DFT results

## hexagonal Y6RhBi2 [P-62m]
r2SCAN+rVV10 results
G-modulus: 34.4 GPa
tensile modulus: 87.8 GPa
transverse contraction ratio: 0.27
density ρ: 6.96 g/cm³
bulk modulus of elasticity: 65.0 GPa
universal elastic anisotropy (AU): 0.22

## tetragonal RbZn4As3 [P4/mmm]
r2SCAN meta-GGA results
G-modulus: 21.5 GPa
tensile modulus: 54.4 GPa
transverse contraction ratio: 0.26
density ρ: 5.29 g/cm³
bulk modulus of elasticity: 36.7 GPa
universal elastic anisotropy (AU): 1.1

## Ag5Zn6 [Immm]
r2SCAN meta-GGA results
G-modulus: 24.3 GPa
tensile modulus: 67.3 GPa
transverse contraction ratio: 0.38
density ρ: 8.81 g/cm³
bulk modulus of elasticity: 94.1 GPa
universal elastic anisotropy (AU): 1.6

## triclinic Bi5CoFe4O15 [P1]
r2SCAN+U results
G-modulus: 30.5 GPa
tensile modulus: 80.9 GPa
transverse contraction ratio: 0.33
density ρ: 7.71 g/cm³
bulk modulus of elasticity: 70.3 GPa
universal elastic anisotropy (AU): 11

## monoclinic CuZn2AsO6 [C2/c]
r2SCAN meta-GGA results
G-modulus: 55.2 GPa
tensile modulus: 149 GPa
transverse contraction ratio: 0.35
density ρ: 5.81 g/cm³
bulk modulus of elasticity: 164 GPa
universal elastic anisotropy (AU): 2.0

## orthorhombic InGaSe3 [Cmc2_1]
r2SCAN+rVV10 results
G-modulus: 14.5 GPa
tensile modulus: 38.4 GPa
transverse contraction ratio: 0.32
density ρ: 5.46 g/cm³
bulk modulus of elasticity: 30.7 GPa
universal elastic anisotropy (AU): 7.9

## orthorhombic Sc6NiRu5 [Immm]
r2SCAN meta-GGA results
G-modulus: 61.1 GPa
tensile modulus: 161 GPa
transverse contraction ratio: 0.32
density ρ: 7.14 g/cm³
bulk modulus of elasticity: 145 GPa
universal elastic anisotropy (AU): 0.40

## orthorhombic CaBiCr2O8 [F222]
r2SCAN+U results
G-modulus: 32.0 GPa
tensile modulus: 86.8 GPa
transverse contraction ratio: 0.35
density ρ: 4.81 g/cm³
bulk modulus of elasticity: 96.4 GPa
universal elastic anisotropy (AU): 4.0

## orthorhombic CaLaZn3 [Cmcm]
r2SCAN meta-GGA results
G-modulus: 16.3 GPa
tensile modulus: 43.3 GPa
transverse contraction ratio: 0.33
density ρ: 5.15 g/cm³
bulk modulus of elasticity: 38.0 GPa
universal elastic anisotropy (AU): 1.3

## monoclinic La2ScGaO6 [P2_1/c]
r2SCAN meta-GGA results
G-modulus: 85.0 GPa
tensile modulus: 219 GPa
transverse contraction ratio: 0.29
density ρ: 6.46 g/cm³
bulk modulus of elasticity: 173 GPa
universal elastic anisotropy (AU): 0.12

## monoclinic PdV2O6 [C2/c]
r2SCAN meta-GGA results
G-modulus: 18.9 GPa
tensile modulus: 51.2 GPa
transverse contraction ratio: 0.36
density ρ: 4.03 g/cm³
bulk modulus of elasticity: 49.4 GPa
universal elastic anisotropy (AU): 15

## rhombohedral KIO3 [R3m]
r2SCAN meta-GGA results
G-modulus: 14.8 GPa
tensile modulus: 37.5 GPa
transverse contraction ratio: 0.26
density ρ: 3.98 g/cm³
bulk modulus of elasticity: 25.1 GPa
universal elastic anisotropy (AU): 0.99
experiment: KIO3 (P1): density 3.9 g/cm³ (293 to 298 K)

## La2ScPd3Ga4 [P-4m2]
r2SCAN meta-GGA results
G-modulus: 24.0 GPa
tensile modulus: 66.4 GPa
transverse contraction ratio: 0.38
density ρ: 7.43 g/cm³
bulk modulus of elasticity: 94.1 GPa
universal elastic anisotropy (AU): 0.99

## Nb6WIn [Pm-3]
r2SCAN meta-GGA results
G-modulus: 74.8 GPa
tensile modulus: 198 GPa
transverse contraction ratio: 0.32
density ρ: 9.81 g/cm³
bulk modulus of elasticity: 186 GPa
universal elastic anisotropy (AU): 0.27

## keutschite (AgCu2AsS4)
r2SCAN meta-GGA results
G-modulus: 24.9 GPa
tensile modulus: 67.1 GPa
transverse contraction ratio: 0.35
density ρ: 4.68 g/cm³
bulk modulus of elasticity: 73.9 GPa
universal elastic anisotropy (AU): 0.89

## ZrCoNi [Imma]
r2SCAN meta-GGA results
G-modulus: 70.6 GPa
tensile modulus: 185 GPa
transverse contraction ratio: 0.31
density ρ: 8.36 g/cm³
bulk modulus of elasticity: 164 GPa
universal elastic anisotropy (AU): 0.21

## C12H14BiBr5N2 [P21/c]
r2SCAN+rVV10 results
G-modulus: 4.6 GPa
tensile modulus: 12.7 GPa
transverse contraction ratio: 0.37
density ρ: 2.81 g/cm³
bulk modulus of elasticity: 14.0 GPa
universal elastic anisotropy (AU): 3.8

## Ag2CdGeTeSe3 [Cm]
r2SCAN+rVV10 results
G-modulus: 13.0 GPa
tensile modulus: 35.8 GPa
transverse contraction ratio: 0.37
density ρ: 5.84 g/cm³
bulk modulus of elasticity: 46.3 GPa
universal elastic anisotropy (AU): 0.96

## Na3InCl6 [P-31c]
r2SCAN+rVV10 results
G-modulus: 9.0 GPa
tensile modulus: 24.0 GPa
transverse contraction ratio: 0.33
density ρ: 2.65 g/cm³
bulk modulus of elasticity: 23.0 GPa
universal elastic anisotropy (AU): 0.16

## rhombohedral ordered Ga0.5Al0.5O [R-3m]
r2SCAN meta-GGA results
G-modulus: 133 GPa
tensile modulus: 320 GPa
transverse contraction ratio: 0.20
density ρ: 5.19 g/cm³
bulk modulus of elasticity: 176 GPa
universal elastic anisotropy (AU): 0.39

## orthorhombic Ca2Cu3 [Cmce]
r2SCAN meta-GGA results
G-modulus: 23.9 GPa
tensile modulus: 63.0 GPa
transverse contraction ratio: 0.32
density ρ: 4.54 g/cm³
bulk modulus of elasticity: 56.8 GPa
universal elastic anisotropy (AU): 0.37

## orthorhombic BaAu2SnSe4 [C222_1]
r2SCAN+rVV10 results
G-modulus: 13.5 GPa
tensile modulus: 35.7 GPa
transverse contraction ratio: 0.32
density ρ: 7.12 g/cm³
bulk modulus of elasticity: 31.0 GPa
universal elastic anisotropy (AU): 0.71

## orthorhombic TaSbO4 [Pnna]
r2SCAN meta-GGA results
G-modulus: 52.1 GPa
tensile modulus: 134 GPa
transverse contraction ratio: 0.28
density ρ: 7.42 g/cm³
bulk modulus of elasticity: 100 GPa
universal elastic anisotropy (AU): 1.2
experiment: TaSbO4 (stibiotantalite, Pna21): density 7.53 g/cm³ (calculated from X-ray cell)

## rhombohedral LiDyS2 [R-3m]
r2SCAN meta-GGA results
G-modulus: 31.5 GPa
tensile modulus: 78.7 GPa
transverse contraction ratio: 0.25
density ρ: 4.76 g/cm³
bulk modulus of elasticity: 50.5 GPa
universal elastic anisotropy (AU): 0.86

## rhombohedral Ca3Au4Bi [R-3m]
r2SCAN meta-GGA results
G-modulus: 17.9 GPa
tensile modulus: 48.5 GPa
transverse contraction ratio: 0.36
density ρ: 9.85 g/cm³
bulk modulus of elasticity: 56.1 GPa
universal elastic anisotropy (AU): 0.69

## cubic ZrPdCuZn [F-43m]
r2SCAN meta-GGA results
G-modulus: 19.8 GPa
tensile modulus: 56.8 GPa
transverse contraction ratio: 0.43
density ρ: 8.69 g/cm³
bulk modulus of elasticity: 144 GPa
universal elastic anisotropy (AU): 0.02

## tetragonal Pd3As [I-4]
r2SCAN meta-GGA results
G-modulus: 24.5 GPa
tensile modulus: 69.9 GPa
transverse contraction ratio: 0.43
density ρ: 10.7 g/cm³
bulk modulus of elasticity: 163 GPa
universal elastic anisotropy (AU): 1.4
experiment: density 10.91 g/cm³ (Fe3P type, X-ray density)

## monoclinic C12H20N2O2 [C2/c]
r2SCAN+rVV10 results
G-modulus: 5.8 GPa
tensile modulus: 14.7 GPa
transverse contraction ratio: 0.28
density ρ: 1.33 g/cm³
bulk modulus of elasticity: 11.0 GPa
universal elastic anisotropy (AU): 0.50

## Cs3KZn2Sn2 [Pm]
r2SCAN meta-GGA results
G-modulus: 5.4 GPa
tensile modulus: 14.3 GPa
transverse contraction ratio: 0.32
density ρ: 3.99 g/cm³
bulk modulus of elasticity: 13.1 GPa
universal elastic anisotropy (AU): 2.6

## monoclinic Ba3Zn4Ga2 [C2/m]
r2SCAN meta-GGA results
G-modulus: 10.1 GPa
tensile modulus: 27.6 GPa
transverse contraction ratio: 0.36
density ρ: 5.45 g/cm³
bulk modulus of elasticity: 33.6 GPa
universal elastic anisotropy (AU): 2.6

## BaGa3Al [I4mm]
r2SCAN meta-GGA results
G-modulus: 34.8 GPa
tensile modulus: 85.8 GPa
transverse contraction ratio: 0.23
density ρ: 5.47 g/cm³
bulk modulus of elasticity: 53.4 GPa
universal elastic anisotropy (AU): 0.34

## Sr4GaAl3 [Pmm2]
r2SCAN meta-GGA results
G-modulus: 17.5 GPa
tensile modulus: 44.2 GPa
transverse contraction ratio: 0.26
density ρ: 3.14 g/cm³
bulk modulus of elasticity: 30.2 GPa
universal elastic anisotropy (AU): 1.1